r2SCAN gives Ce3Tl5 (Cmcm) a mean Bader basin volume (Ce) of 24.5 Å³ and a mean Bader basin volume (Tl) of 32.1 Å³.
r2SCAN gives La₄Ni₃Cu (Pmm2) a width of hyperbolic range of 0.00 eV and a mean interband ε2 from 800 to 2500 nm of 33.
r2SCAN+U+rVV10 predicts that KCu₂CrCl₈ (P-1) has a volume of 24.0 Å³ per atom.
r2SCAN+rVV10 gives Rb₂NiVS₄ (Fddd) an electrons per atom (filled shells, S 3p) of 4.8 and a band centre from the valence band top (filled shells, S 3p) of -3.21 eV.
r2SCAN gives Nb₄Ru (C2/m) an absorption of a small sphere in water (400 to 700 nm) of 12 μm²/μm³ and an absorption of a small sphere in water (700 to 1350 nm) of 2.8 μm²/μm³.
r2SCAN+rVV10 gives C12H8MnN6O5 (P-1) a Neel temperature of 1.4 K, a mean field temperature of 7.5 K, a Curie Weiss temperature of -8.1 K, a magnon bandwidth of 0.58 meV, a fastest magnon speed of 0.38 km/s and a slowest magnon speed of 0.09 km/s.
r2SCAN predicts that Fe13Co3 (P4/mmm) has a mean Bader charge (Fe) of 0.06 e and a mean Bader charge (Co) of -0.26 e.
r2SCAN+rVV10 predicts that CsKCdBr₄ (P2₁/m) has a mean electron mass of 0.45 electron masses.
r2SCAN gives NbPdZn2 (P4/mmm) a wavelength (dip in reflectance) of 520 nm and a reflectance (dip in reflectance) of 41 %.
r2SCAN+U gives KAgPuBr₅ (C2/c) a band centre from the valence band top (filled shells, Pu 5f) of -0.69 eV, an electrons per atom (filled shells, Br 4p) of 5.4 and a band centre from the valence band top (filled shells, Br 4p) of -2.17 eV.
r2SCAN+rVV10 gives In3SnSe4 (I4/mmm) a field gradient Vzz (Sn) of 0.42 ×10²¹ V/m² and a field gradient's asymmetry (Sn) of 0.00.
r2SCAN predicts that BiPtInO₆ (P4₂nm) has a mean Bader charge (Bi) of 2.56 e, a mean Bader charge (Pt) of 1.76 e, a mean Bader charge (In) of 2.04 e and a mean Bader charge (O) of -1.06 e.
r2SCAN gives MgSnF₄ (C2/c) an energy of formation of -2.99 eV per atom.
r2SCAN+U predicts that Ba₄FeRe₂O₁₂ (C2/m) has an electron mass (along a) of 1.2 m_e, an electron mass (along b) of 2.2 m_e and an electron mass (normal to the ab plane) of 14 m_e.
r2SCAN gives Eu₂SiO₄(CO₃) (P-1) an energy above hull of 0.0 meV/atom, a cohesive energy of 6.10 eV/atom and a density of 5.76 g/cm³.
r2SCAN predicts that Sr₂RhPd₃Sb₄ (P-4m2) has a nearest neighbours (Pd–Sb) of 2.65 Å, a nearest neighbours (Rh–Sb) of 2.66 Å and a nearest neighbours (Sr–Rh) of 3.50 Å.